First-principles data

Q: What does r²SCAN give for CaFe$_{6}$P$_{4}$ (Amm2)?
A: The volume is 13 Å^3/atom.

Q: What does AFQMC on cohesion (with the RPA's size correction) give for CsRbKP (F-43m)?
A: The atomisation energy per atom calculated with AFQMC is 1.74 eV/atom and the relative correlation contribution to the cohesive energy is 69 %.

Q: What does derived from the RPA on formation and cohesion (on PBEsol's orbitals) give for CaPtIn (Pnma)?
A: The RPA formation energy per Ca atom is -2.54 eV.

Q: What does r²SCAN+rVV10 give for Rb$_{2}$NaScBr$_{6}$ (Fm-3m)?
A: The volume is 32 Å^3/atom.

Task: estimate the HSEsol result for KSbSe$_{2}$ (P-1).
Answer: ΔE$_{f}$ -0.8 eV/atom

Task: estimate the DD-r²SCANH with spin-orbit coupling result for CsLiS (P2$_{1}$3).
Answer: minimum direct energy gap less the fundamental gap with the dielectric-dependent hybrid DD-r²SCANH 0.05 eV

Task: estimate the HSE06 result for Ag$_{2}$VO$_{4}$ (C2/m).
Answer: theoretical bandgap 1.0 eV

Q: What does r²SCAN give for RbKTlGa₂ intermetallic (I4/mmm)?
A: The total magnetic moment per atom is 0.0 μB/atom.

Q: What does HSEsol give for InI (indium monoiodide) (Pm-3m)?
A: The ΔE$_{f}$ is -0.4 eV/atom.
Measurements on InI (Cmcm) find a formation enthalpy of -116.3 kJ/mol (298 K).

Q: What does GGA-PBE give for Cs2TiP2 (Ibam)?
A: The ΔE$_{f}$ is -0.7 eV/atom.

Q: What does r²SCAN+U+rVV10 give for NbVBr$_{2}$Cl$_{2}$ (P-1)?
A: The volume is 24 Å^3/atom.

Q: What does r²SCAN+rVV10 give for LaAuCdAs$_{2}$ (P2/m)?
A: The total magnetic moment per atom is 0.0 μB/atom.